Q: What does HSE06 give for Ca8Rh (No. 225)?
A: The formation energy is -0.15 eV/atom.